Computed values

SevenNet-0 (machine-learned potential) gives Y3Tl in Pm-3m, no. 221 (-0.75% (111) biaxial strain) a total energy per atom referenced to zero strain of 0.479 meV atom⁻¹ and a mean in-plane stress σ_∥ (positive = tensile) of -0.353 GPa.
r2SCAN meta-GGA predicts that ilmenite-type CuVO3 in R-3 (+1.5% uniaxial strain along [0001]) has a total energy per atom referenced to zero strain of 0.967 meV atom⁻¹ and a tension-positive uniaxial stress of 2.428 GPa.